Calculated properties

VScO2Br2 (#25) was studied in r2SCAN+U+rVV10 shifted to the HSE06 gap, where its direct absorption onset at α = 1 μm⁻¹ equals 2.76 eV, its calculated offset of the absorption onset above the band gap equals 0.11 eV, its direct absorption onset at α = 10 μm⁻¹ equals 4.81 eV, its direct optical absorption coefficient α at λ = 589 nm equals 0.00 per μm and its ideal PCE at 0.5 μm absorber thickness (direct transitions only) equals 3.9 %.
Within r2SCAN, Au6SrGe2 (#12) is found to have an electronic DOS at the Fermi energy of 0.31 per eV per atom.
TiOF2 (#20) was studied in r2SCAN+rVV10, where its ΔEf equals -3.57 eV atom⁻¹.
Within r2SCAN, Pd6BAs2 (#14) is found to have a 4d-projected local density of states at the Fermi level per eV per palladium atom of 0.27, a 2p-projected local density of states at the Fermi level per eV per boron atom of 0.19, a 4s-projected local density of states at the Fermi level per eV per arsenic atom of 0.11 and a 4p-projected local density of states at the Fermi level per eV per arsenic atom of 0.46.
CuCe2Ge6 (#38) was studied in r2SCAN, where its calculated energy gap equals 0.00 eV.
Within r2SCAN+rVV10, CeBaCl6 (#12) is found to have a centre of gravity of the occupied Cl 3p states with respect to the top of the valence band of -1.27 eV.
Within r2SCAN+rVV10, C9H12N4O (#4) is found to have a pressure derivative of the band gap of -94.2 meV/GPa, a calculated V(dE_g/dV) of 1.19 eV, a calculated logarithmic volume derivative of the minimum direct bandgap of 1.15 eV and a bulk modulus of 12.6 GPa.
OsGaLi4O6 (#5) was studied in r2SCAN, where its ΔEf equals -1.93 eV atom⁻¹.
Ca7Sb3O2 (#139) was studied in r2SCAN, where its 3d-projected local density of states at the Fermi level per eV per calcium atom equals 0.43, its 5s-projected local density of states at the Fermi level per eV per antimony atom equals 0.003, its 5p-projected local density of states at the Fermi level per eV per antimony atom equals 0.045 and its 2p-projected local density of states at the Fermi level per eV per oxygen atom equals 0.016.
Within r2SCAN+rVV10, Rh2PtTl2Se6 (#12) is found to have an E_hull of 42 meV atom⁻¹, a cohesive energy of 3.97 eV atom⁻¹, a density of 8.07 g/cm^3 and an E_form (SOC) of -0.430 eV atom⁻¹.
Al4Mo2Gd (#139) was studied in r2SCAN (remark: metallic, and in good metals electrons carry most of the heat), where its Pugh ratio (K/G) equals 1.53, its longitudinal sound velocity vL equals 6.43 km/s, its shear wave velocity equals 3.80 km/s, its average sound velocity equals 4.21 km/s, its ΘD equals 484 K and its amorphous limit of the lattice thermal conductivity equals 1.2 W/m-K.
C10H21ClN2O (#4) was studied in r2SCAN+rVV10, where its magnitude of the Cl quadrupole coupling constant equals 5.13 MHz and its highest pure quadrupole resonance frequency of chlorine equals 2.57 MHz.
Pt3TiSc2 (#71) was studied in r2SCAN, where its Im ε_inter at ħω = 3 eV equals 11 and its Im ε_inter at ħω = 5 eV equals 13.
EuBN2 (R-3c) was studied in r2SCAN, where its spontaneous magnetization equals 1.47 T and its degree of spin polarisation at the Fermi energy equals 100 %.
Within r2SCAN, CuCo2La4 (#63) is found to have a L* value of 83, an a* of 1, a CIELAB yellow-blue coordinate b* of 1 and a C*ab of 2.
Within r2SCAN+rVV10, Na2KRb3Br6 (#12) is found to have an E_hull of 28 meV atom⁻¹, a cohesive energy of 3.11 eV atom⁻¹ and a density of 3.33 g/cm^3.
Ru5V4Nb (#123) was studied in r2SCAN, where its volume per atom equals 13.9 Å^3/atom.
Within r2SCAN, AuSe (#15) is found to have a L* value of 74, an a* of 1, a CIELAB yellow-blue coordinate b* of 6 and a C*ab of 6.
Within r2SCAN, CuZr2Y (#71) is found to have a bulk resistivity times mean free path along the axis where the product is largest of 19.6 ×10⁻¹⁶ Ω m².
C23H13NO2 (#11) was studied in r2SCAN+rVV10 shifted to the HSE06 gap, where its calculated offset of the absorption onset above the band gap equals 0.04 eV, its direct absorption onset at α = 10 μm⁻¹ equals 3.12 eV, its direct optical absorption coefficient α at λ = 589 nm equals 0.00 per μm and its ideal PCE at 0.5 μm absorber thickness (direct transitions only) equals 14.1 %.
Within r2SCAN shifted to the HSE06 gap + spin-orbit coupling, BiCaSrI (#166) is found to have a long-wavelength refractive index of 2.46, a high-frequency dielectric constant of 6.03, a refractive index n (λ = 589 nm) of 2.95, a birefringence Δn at long wavelengths of 0.055, a refractive-index anisotropy at 589 nm of 0.221 and a direct absorption onset at α = 1 μm⁻¹ of 2.19 eV.
SrCuGaAl (R3m) was studied in r2SCAN, where its Vzz(Sr) equals -3.55 ×10²¹ V/m², its quadrupole asymmetry parameter for strontium equals 0.00, its magnitude of the Sr quadrupole coupling constant equals 26.1 MHz, its highest pure quadrupole resonance frequency of strontium equals 4.36 MHz, its Vzz(Cu) equals 2.09 ×10²¹ V/m² and its quadrupole asymmetry parameter for copper equals 0.00.
Cu2SrBaO4 (#38) was studied in r2SCAN+U, where its ΔEf equals -1.93 eV atom⁻¹.
Within r2SCAN+rVV10, OsRb2I2Br4 (#69) is found to have an electron occupation of the 4p subshell per rubidium atom of 6.0, a centre of gravity of the occupied Rb 4p states with respect to the top of the valence band of -10.58 eV, an electron occupation of the 5d subshell per osmium atom of 6.3, a centre of gravity of the occupied Os 5d states with respect to the top of the valence band of -3.25 eV, an electron occupation of the 5p subshell per iodine atom of 5.3 and a centre of gravity of the occupied I 5p states with respect to the top of the valence band of -2.16 eV.